First-principles data

r2SCAN+rVV10 gives the Sn_Ge defect in Ti₄Co₇Ge₆ in Im-3m, cubic (1-in-12 replacement) a density of states within about 0.4 eV of the Fermi level of 0.740 states/eV per atom.

r2SCAN+SOC gives the Va_P× defect in Y₈GaP₃Se₄ in R-3m, rhombohedral (simulation box of 32 atoms) a density of states within about 0.4 eV of the Fermi level of 0.328 states/eV per atom.

r2SCAN meta-GGA predicts that In₄HgSeTe₂ in P2/m, monoclinic has a density of states within about 0.4 eV of the Fermi level of 0.353 states/eV per atom.

DFT-LDA predicts that the Agᵢ× defect in Ag₄Cu₃ in R3m, rhombohedral (simulation box of 28 atoms) has a density of states within about 0.4 eV of the Fermi level of 0.279 states/eV per atom.